Simulation summary

| formula | system | method | remark | result |
|---|---|---|---|---|
| amorphous InGaZnO4 | Zn atom (bonded to 4 O; 3.23 Å from the defect) at interstitial H (charge -1; as H on metal; nearest metals Ga at 1.7 Å, Zn at 1.7 Å, Zn at 2.8 Å, Ga at 3.1 Å and Zn at 3.2 Å) | HSE06 on r2SCAN geometries | such values missed their lab check; a learned potential made the glass; usually not the lowest form at this charge | nuclear quadrupole coupling constant C_Q of ⁶⁷Zn -17.3 MHz |
| amorphous SiO₂ with 1.4 × 10¹⁴ free OH groups/cm² | etch step (*O)3Si(OH) + HF(g) → (*O)3SiF + H2O(g) (HF replacing OH), initial d(Si-O) = 1.62, 1.64, 1.64, 1.66 Å at the reacting Si, 1.62 Å bond broken, cell area 1.45 nm² | r2SCAN+rVV10 | one patch of a glass that a learned potential made; one site of one small amorphous model; other bonds change too; the surface is metastable, as it has a lower form | zero-point energy term ΔZPE in the reaction barrier from the adsorbed state -0.06 eV; zero-point energy correction to the TS energy with respect to the isolated reactants 0.03 eV; zero-point energy correction to the reaction energy from separated reactants to separated products 0.02 eV |